Simulation summary

According to rev-vdW-DF2, atomic oxygen occupying a subsurface interstice of aluminum/iridium-terminated IrAl(110) (the most weakly bound atom of an adsorbed layer of 9.8 O atoms/nm² (5 per cell), with the others left on the surface, most stable site up to 2.15 Å deep) has a ν_min(O) (lowest of 3 modes, fixed host) of 392 cm⁻¹, an O vibrational frequency (second highest of three modes, frozen lattice) of 490 cm⁻¹ and an O vibrational frequency (highest of three modes, frozen lattice) of 571 cm⁻¹.
According to r²SCAN+rVV10, a shorted capacitor of wurtzite Al0.67Sc0.33N (0001) between Al(111) electrodes (8 cation planes thick, ordered alloy with zigzag chains of the rarer cation, fcc Al strained to fit the film, abrupt single-domain model, with 1 N removed and 1 O added for each outermost cation at its top interface, polarized toward the top interface, planes counted from the interface that the polarization points away from) (remark: not checked against measurements; an electrode reconstructed) has an out-of-plane polar shift between the cation and anion sublattices at cation layer 7 of 0.44 angstrom.
According to LC-ωPBE-D3(BJ)/SMD//B3LYP-D4, the aqueous cleavage of the Si-Si bond of Si(SiH3)(OH)F-SiH3 (a cluster model of silicon) by HF (3 further explicit waters, etchant at 1 mol/L, associative path) (remark: this method missed its lab check; in ωB97M-V/SMD it lies below a neighboring minimum, so is no barrier from that side) has a G_rel of the 3rd TS (H transfer, T = 25 °C, zero at separated reactants) of 72.4 kJ mol⁻¹.
According to HSE06 (partly with r²SCAN force constants) + T-matrix and Boltzmann transport, interstitial Li in zinc-blende GaAs (space group F-43m) (charge +1, no free-carrier scattering, 1e20 defects/cm³) (remark: the same calculation in r2SCAN missed its lab check on dopants that give free carriers; the defect's scattering is probably a little low) has a kL (T = 300 K, boundary scattering length 20 nm) of 6.35 W m⁻¹ K⁻¹, a kL (T = 300 K, boundary scattering length 100 nm) of 14.0 W m⁻¹ K⁻¹ and a kL (T = 300 K, boundary scattering length 1000 nm) of 27.1 W m⁻¹ K⁻¹.
According to r2SCAN, interstitially incorporated H close to where the SiO2 film meets the 4H-SiC(1-100) substrate (2.0 Å into the 4H-SiC from interface 1, bonded to 1 C + 1 Si at charge +1, bonded to 1 C at charge -1, Fermi level at the VBM of 4H-SiC, against H2 molecules) (remark: one site in one model; not checked against measurements) has a formation energy of the +1 charge state of 0.70 eV, a formation energy of the 0 charge state of 2.12 eV and a formation energy of the -1 charge state of 3.30 eV.
At the LC-ωPBE-D3(BJ)/SMD//B3LYP-D4 level, the Si–H cleavage reaction of SiHF2-H with OH⁻ in water (3 further explicit waters, etchant at 1 mol/L, an alternative to the lowest path found, associative path) (remark: this method missed its lab check; rough, as a constrained structure stands in for a saddle) shows a largest free energy barrier at 25 °C measured from the reactants or any preceding minimum of 91.5 kJ mol⁻¹.
According to r2SCAN, a Ga atom (neighbours O at 1.79, 1.84, 1.85 and 1.91 Å; nearest metal In at 2.98 Å) in amorphous In-Ga-O with In:Ga = 3:1 (defect-free, quenched sample 2) (remark: not checked against measurements; a learned potential made the glass) has an initial-state Ga 1s core-level binding energy shift relative to the Ga average in the defect-free film of -0.19 eV.
At the RPA@PBEsol//r²SCAN+rVV10 level, AlMe3 adsorbed on Ge(100)-(2×1), with one OH and one H on each dimer, and every OH on the same side of the row (coverage 0.78 per nm², intact) (remark: not checked against measurements; counts from the monomer, though the vapour can be largely dimers; at best metastable, as a reacted form is lower in r2SCAN+rVV10) shows an adsorption energy, defined as E(adsorbate/surface) − E(surface) − E(free adsorbate) of -1.33 eV.
At the ωB97M-V//ωB97X-D3(BJ) level, gaseous HOCH (remark: not checked against measurements) shows an adiabatic ionisation energy of 8.86 eV.
At the r²SCAN+rVV10 level, the reaction MoCl5 → MoCl5* (in which the surface's Si-Si bond parts) on silicon (100) surface, 2×1 dimer reconstruction, with one hydrogen atom on each dimer atom (1.18 nm² cell) (remark: other bonds change too) shows a r(Cl–Si) for the bond formed, product structure of 2.13 angstrom.
According to ωB97M-V//ωB97X-D3(BJ), the dissociative attachment of a free electron to MnI(CO)5 (gas phase, products Mn(CO)5⁻ and I) (remark: not checked against measurements; far from the other functionals; the double hybrid and the other functionals disagree) has a thermodynamic threshold energy at 0 K of 0.14 eV.
According to r²SCAN+rVV10, one Cl2 molecule in reduced-density amorphous SiO2 (at one cell's lowest site, centred 3.26 Å from the nearest atom of the undisturbed glass, closest contact Cl to O 2.95 Å) (remark: not checked against measurements; the glass is a bond-switching model) has a ΔE_sol (free gas → dissolved state, negative if exothermic) of -0.51 eV and an E_sol(with ZPE) − E_sol(without ZPE) of 0.02 eV.
According to r2SCAN, HfCoAs (space group Pnma) (r2SCAN structure, axes b < a < c) (remark: its Fermi surface is small, so slight doping could change this greatly) has an areal ballistic conductance for transport normal to the (001) plane of 0.0366 ×10¹⁵ S/m², an areal ballistic conductance for transport normal to the (100) plane of 0.0315 ×10¹⁵ S/m², an areal ballistic conductance for transport normal to the (010) plane of 0.0499 ×10¹⁵ S/m², an areal ballistic conductance for transport normal to the (110) plane of 0.0463 ×10¹⁵ S/m², an areal ballistic conductance for transport normal to the (101) plane of 0.0373 ×10¹⁵ S/m² and an areal ballistic conductance for transport normal to the (011) plane of 0.0479 ×10¹⁵ S/m².
According to ωB97M-V//r²SCAN+rVV10, the reaction O-H* + Mo(NtBu)2(NMe2)2 → O-Mo(NtBu)2(NMe2)* + HNMe2 (Mo(NtBu)2(NMe2)2 = bis(tert-butylimido)bis(dimethylamido)molybdenum) at a full inhibitor layer of acetylacetone (enol) (bound by Hacac + OH* → C5H7O2* + H2O; 3.6 per nm²) on amorphous Al2O3 surface bearing 7.2 OH groups per nm² (1.11 nm² cell) (remark: not checked against measurements; a surface atom is drawn up, over an unknown barrier; an unconfirmed saddle; crowded by its periodic images; one patch of a glass that a learned potential made; the slab has a lower form) has a barrier height measured from the adsorbed state of 1.57 eV.
According to r²SCAN+rVV10//rev-vdW-DF2, CH3CHC* → CH2CHC* + H* on the Si-terminated C54-TiSi2(111) surface (remark: the same calculation in rev-vdW-DF2 missed its lab check) has an ETS − EIS, with the adsorbed reactant as initial state of 1.34 eV.
At the r²SCAN+rVV10 level, a free-standing (100) film of 6 cation layers cut from polar orthorhombic (Pca21) Hf0.5Zr0.5O2 (polar axis c, Hf and Zr in alternate planes, 1×2 cell, bare, doped with 1 La for Hf and 1 interstitial H per 51 Å² cell, dopants in the second cation layer at the face with the lower vacuum level before doping) (remark: not checked against measurements; includes a move of the H to the surface; the k-mesh can miss a band edge) shows an ionisation energy (face with the higher vacuum level before doping) of 7.59 eV, an ionisation energy (face with the lower vacuum level before doping) of 6.66 eV, an electron affinity (face with the higher vacuum level before doping) of 3.71 eV, an electron affinity (face with the lower vacuum level before doping) of 2.78 eV and a calculated band-gap energy (counting any surface states) of 3.9 eV.